| formula | system | theory | remark | result |
|---|---|---|---|---|
| non-crystalline In–Ga–Zn oxide with [In]:[Ga]:[Zn] = 5:1:6 | O atom (bonded to 2 In, 1 Ga and 1 Zn; 3.16 Å from the defect) at an O vacancy with one H 2.5 Å away (charge -1; as H on metal; the missing O was bonded to 3 In; the metals nearest to the vacant site are In at 1.9 Å, In at 2.2 Å, In at 2.4 Å, In at 2.5 Å and Ga at 3.6 Å) | LAK on r2SCAN geometries | such values missed their lab check; a learned potential made the glass; it may ionize in a larger cell; metals trap two of the electrons, and in HSE06 such forms are almost never as stable as charge +1; includes a lasting rearrangement of the glass | nuclear quadrupole coupling constant C_Q of ¹⁷O -2.66 MHz |
| amorphous oxide of In and Ga in the atomic ratio 2:1 | O atom (bonded to 2 In and 1 Ga; 3.71 Å from the defect) at an O vacancy holding one H (charge -1; as H on metal; the missing O was bonded to 2 In and 1 Ga; nearest metals Ga at 1.9 Å, In at 2.2 Å, In at 2.3 Å, In at 3.0 Å and In at 3.6 Å) | DFT-r2SCAN | such values missed their lab check; a learned potential made the glass; it may ionize in a larger cell; metals trap two of the electrons, and in HSE06 such forms are almost never as stable as charge +1; includes a lasting rearrangement of the glass | nuclear quadrupole coupling constant C_Q of ¹⁷O 4.54 MHz; quadrupolar asymmetry 0.17 |
| amorphous oxide of In and Ga in the atomic ratio 3:1 | O atom (bonded to 3 In and 1 Ga at 2.07 to 2.39 Å), quenched, defect-free, sample ID 5 | DFT-r2SCAN | such values missed their lab check; a learned potential made the glass; the sign means little, as η is near 1 | nuclear quadrupole coupling constant C_Q of ¹⁷O 1.20 MHz; quadrupolar asymmetry 0.98 |
| non-crystalline In–Ga–Zn oxide with [In]:[Ga]:[Zn] = 4:1:1 | O atom (bonded to 2 In and 1 Ga; 2.63 Å from the defect) at an O vacancy holding two H (charge +2; as one H on metal and a hydroxyl; the missing O was bonded to 3 In; nearest metals In at 2.1 Å, In at 2.1 Å, In at 2.2 Å, In at 3.0 Å and In at 3.5 Å) | LAK on r2SCAN geometries | such values missed their lab check; a learned potential made the glass; the structure isn't a minimum in HSE06 | nuclear quadrupole coupling constant C_Q of ¹⁷O 5.73 MHz |
| amorphous oxide of In and Zn in the atomic ratio 1:3 | O atom (bonded to 3 In and 1 Zn at 1.88 to 2.36 Å), quenched, defect-free, sample ID 6 | HSE06 on r2SCAN geometries | such values missed their lab check; a learned potential made the glass | nuclear quadrupole coupling constant C_Q of ¹⁷O 3.09 MHz |
| non-crystalline In–Ga–Zn oxide with [In]:[Ga]:[Zn] = 5:1:3 | O atom (bonded to 2 In, 1 Ga and 1 Zn; to 1 In, 1 Ga and 1 Zn without the defect; 3.60 Å from the defect) at an O vacancy holding one H (charge -1; as H on metal; the missing O was bonded to 2 In and 2 Zn; nearest metals Zn at 1.7 Å, Zn at 2.0 Å, In at 2.3 Å, In at 2.4 Å and Ga at 3.5 Å) | DFT-r2SCAN | such values missed their lab check; a learned potential made the glass; it may ionize in a larger cell; metals trap two of the electrons, and in HSE06 such forms are almost never as stable as charge +1; the sign means little, as η is near 1 | nuclear quadrupole coupling constant C_Q of ¹⁷O -3.03 MHz; quadrupolar asymmetry 0.99 |
| amorphous oxide of In and Ga in the atomic ratio 1:1 | O atom (bonded to 2 In and 1 Ga; to 2 In and 2 Ga without the defect; 2.73 Å from the defect) at an O vacancy with one H 3.4 Å away (charge -1; as H on metal; the missing O was bonded to 3 In and 1 Ga; the metals nearest to the vacant site are In at 1.5 Å, In at 2.0 Å, Ga at 2.2 Å, In at 3.3 Å and Ga at 3.6 Å) | DFT-r2SCAN | such values missed their lab check; a learned potential made the glass; metals trap two of the electrons, and in HSE06 such forms are almost never as stable as charge +1 | nuclear quadrupole coupling constant C_Q of ¹⁷O 4.53 MHz; quadrupolar asymmetry 0.56 |
| non-crystalline In–Ga–Zn oxide with [In]:[Ga]:[Zn] = 1:3:2 | O atom (bonded to 2 In and 2 Zn; 2.59 Å from the defect) at interstitial H (charge -1; as a hydroxyl; nearest metals Zn at 2.4 Å, Ga at 2.4 Å, In at 2.7 Å, Zn at 2.8 Å and Zn at 2.8 Å) | DFT-r2SCAN | such values missed their lab check; a learned potential made the glass; metals trap two of the electrons, and in HSE06 such forms are almost never as stable as charge +1 | nuclear quadrupole coupling constant C_Q of ¹⁷O 1.68 MHz; quadrupolar asymmetry 0.77 |